First-principles data

compound  space group  theory  result
TaSe₂H  Cm, #8  r²SCAN+D3(BJ)  elastic stiffness c44 12.87 GPa; isotropic Poisson ratio (VRH) 0.236
MgCu₂Zn₄  I4/mmm, #139  PET-OMat-S (machine-learned potential)  elastic stiffness c44 19.46 GPa; isotropic Poisson ratio (VRH) 0.362; polycrystalline P-wave velocity 4.333 km s⁻¹; vt (polycrystal) 2.017 km s⁻¹; Debye temperature ΘD from the average sound velocity 275.4 K
RbCd₄P₂As  R-3m, #166  MACE-MPA-0 (machine-learned potential)  elastic stiffness c44 14.16 GPa; isotropic Poisson ratio (VRH) 0.306
Sr₄Sb₂N  I4/mmm, #139  PET-OMat-S (machine-learned potential)  elastic stiffness c44 15.67 GPa; isotropic Poisson ratio (VRH) 0.291; polycrystalline P-wave velocity 3.736 km s⁻¹; vt (polycrystal) 2.028 km s⁻¹; Debye temperature ΘD from the average sound velocity 212.7 K
CsK2OCl  P4/mbm  DFT-r2SCAN  elastic stiffness c44 8.00 GPa; isotropic Poisson ratio (VRH) 0.266; polycrystalline P-wave velocity 3.446 km s⁻¹; vt (polycrystal) 1.945 km s⁻¹; Debye temperature ΘD from the average sound velocity 207.4 K
Nb₃MoN₄  P-6m2, #187  PET-OMat-S (machine-learned potential)  elastic stiffness c44 176.8 GPa; isotropic Poisson ratio (VRH) 0.279
Co₂Cu₂Al  R-3m, #166  EAM (force field)  elastic stiffness c44 33.82 GPa; isotropic Poisson ratio (VRH) 0.339; polycrystalline P-wave velocity 4.683 km s⁻¹; vt (polycrystal) 2.311 km s⁻¹; Debye temperature ΘD from the average sound velocity 334.3 K
MgTi₂Mo  P4/mmm, #123  PET-OMAD-S (machine-learned potential)  elastic stiffness c44 43.28 GPa; isotropic Poisson ratio (VRH) 0.313; polycrystalline P-wave velocity 5.141 km s⁻¹; vt (polycrystal) 2.682 km s⁻¹; Debye temperature ΘD from the average sound velocity 345.8 K
tetragonal CsSrCl₃  -  PBEsol+D3(BJ)  elastic stiffness c44 7.42 GPa; isotropic Poisson ratio (VRH) 0.338; polycrystalline P-wave velocity 3.450 km s⁻¹; vt (polycrystal) 1.707 km s⁻¹; Debye temperature ΘD from the average sound velocity 178.5 K
ScCuSe2  P3m1  DFT-PBEsol  elastic stiffness c44 25.64 GPa; isotropic Poisson ratio (VRH) 0.327; polycrystalline P-wave velocity 4.729 km s⁻¹; vt (polycrystal) 2.398 km s⁻¹; Debye temperature ΘD from the average sound velocity 293.7 K
Mn₂GaGe  I4mm, #107  MACE-MPA-0 (machine-learned potential)  elastic stiffness c44 71.55 GPa; isotropic Poisson ratio (VRH) 0.249; polycrystalline P-wave velocity 4.971 km s⁻¹; vt (polycrystal) 2.874 km s⁻¹; Debye temperature ΘD from the average sound velocity 397.1 K
BaMg2AgGa  I4mm  MACE-MPA-0 (machine-learned potential)  elastic stiffness c44 24.03 GPa; isotropic Poisson ratio (VRH) 0.280; polycrystalline P-wave velocity 3.548 km s⁻¹; vt (polycrystal) 1.960 km s⁻¹; Debye temperature ΘD from the average sound velocity 217.6 K